r²SCAN+D3(BJ) run on rhombohedral Ba₂CuZn (R3m, #160), pressurized to 1.5 GPa finished: DOS within ~0.2 eV of EF = 0.865 states/eV per atom, mean Fermi velocity ⟨vF⟩ = 3.820 10⁵ m/s
LAK run on trigonal InGeAlTe₃ (P3m1, #156) (remark: doubtful: it relaxed to a cell whose proportions differ from the given one's by over 8%) finished: DOS within ~0.2 eV of EF = 0.108 states/eV per atom
HSEsol+SOC run on tetragonal AgLaPt (P4/nmm, #129), keeping the MgLaPt lattice finished: DOS within ~0.2 eV of EF = 0.378 states/eV per atom
WC run on tetragonal MoPt₂Ni (P4/mmm, #123) finished: DOS within ~0.2 eV of EF = 1.235 states/eV per atom, mean Fermi velocity ⟨vF⟩ = 2.745 10⁵ m/s, spin polarisation of the electronic states near the Fermi level = 16.78 %, largest on-site spin moment = 0.810 Bohr magnetons
optB88-vdW run on La2Ag2O5 (C2/m) finished: DOS within ~0.2 eV of EF = 0.282 states/eV per atom
r²SCAN-L run on tetragonal MoSbBi (I4/mmm, #139) finished: DOS within ~0.2 eV of EF = 0.554 states/eV per atom
HSE03+SOC run on rhombohedral Sc₂SiTe (R3̄m, #166), (101̄0) plane strained biaxially by +2% finished: DOS within ~0.2 eV of EF = 0.134 states/eV per atom, elastic strain energy = 7.514 meV per atom, half-trace of the in-plane stress tensor (compression negative) = 2.567 GPa
DFT (PBEsol) run on trigonal ZrTaGaC (P3̄m1, #164) finished: DOS within ~0.2 eV of EF = 0.287 states/eV per atom, polycrystalline shear modulus in the Voigt-Reuss-Hill approximation = 112.1 GPa, Young's modulus (Voigt–Reuss–Hill average) = 275.5 GPa, C11 = 319.8 GPa, C12 = 91.06 GPa, C13 = 107.0 GPa
r²SCAN-L run on CaVB4 (P6/mmm), on the lattice of CaNbB4 finished: DOS within ~0.2 eV of EF = 0.440 states/eV per atom
hybrid DFT (HSE06) run on orthorhombic GeV₃C₃Sn (Amm2, #38) finished: DOS within ~0.2 eV of EF = 0.297 states/eV per atom
EV93 run on α-tungsten diphosphide, applied [100]–[010] shear of +5.4% finished: DOS within ~0.2 eV of EF = 0.291 states/eV per atom
HSEsol+SOC run on orthorhombic Ti₃W (Immm, #71) finished: DOS within ~0.2 eV of EF = 0.791 states/eV per atom, mean Fermi velocity ⟨vF⟩ = 3.488 10⁵ m/s
DFT (r2SCAN) run on orthorhombic Ca₂MgPd₂ (Immm, #71), (001) plane strained biaxially by +1.6% finished: DOS within ~0.2 eV of EF = 0.404 states/eV per atom, elastic strain energy = 4.108 meV per atom, half-trace of the in-plane stress tensor (compression negative) = 1.774 GPa
r²SCAN+rVV10 run on cubic ZrFe₄Au (F4̄3m, #216), (001) plane strained biaxially by -1.5% finished: DOS within ~0.2 eV of EF = 0.430 states/eV per atom, spin polarisation of the electronic states near the Fermi level = -18.80 %, largest on-site spin moment = 2.628 Bohr magnetons
WC run on Sr2P (Pnnm) finished: DOS within ~0.2 eV of EF = 0.923 states/eV per atom
DFT (PBEsol) run on rhombohedral LaZnPN (R3m, #160) finished: DOS within ~0.2 eV of EF = 0.941 states/eV per atom, mean Fermi velocity ⟨vF⟩ = 2.429 10⁵ m/s, polycrystalline shear modulus in the Voigt-Reuss-Hill approximation = 27.13 GPa, Young's modulus (Voigt–Reuss–Hill average) = 73.57 GPa, C11 = 131.5 GPa, C12 = 92.83 GPa
LAK run on tetragonal MgZr₂Rh (P4mm, #99), uniaxially strained by +1% along [110] finished: DOS within ~0.2 eV of EF = 0.440 states/eV per atom, mean Fermi velocity ⟨vF⟩ = 4.286 10⁵ m/s
optB86b-vdW run on hexagonal Ca₂Cu₂AsSb (P6̄m2, #187), +2.4% (101̄0) biaxial strain, out-of-plane dimension fixed finished: DOS within ~0.2 eV of EF = 0.176 states/eV per atom
r²SCAN-L run on tetragonal Ti₃Zn₂In (P4/mmm, #123) finished: DOS within ~0.2 eV of EF = 1.074 states/eV per atom
DFT (LDA) run on orthorhombic HfTe (Pnma, #62) finished: DOS within ~0.2 eV of EF = 0.349 states/eV per atom
DFT (LDA) run on TaPt (Amm2) finished: DOS within ~0.2 eV of EF = 0.823 states/eV per atom
TASK run on orthorhombic Sn₃Si₆C (Imm2, #44), (001) plane strained biaxially by +1% finished: DOS within ~0.2 eV of EF = 0.129 states/eV per atom
DFT (r2SCAN) run on tetragonal Y₃Cd₂Ag (P4/mmm, #123) finished: DOS within ~0.2 eV of EF = 0.737 states/eV per atom, direction-averaged Drude plasma frequency = 4.014 eV, ωp (basal plane) = 4.156 eV, c-axis Drude plasma frequency = 3.715 eV, ρ0λ averaged over transport directions = 14.58 10⁻¹⁶ Ω m², ρ0λ within the basal plane = 13.64 10⁻¹⁶ Ω m²
hybrid DFT (HSE06) run on orthorhombic Hf₂Nb₂N₃ (Imm2, #44) finished: DOS within ~0.2 eV of EF = 0.325 states/eV per atom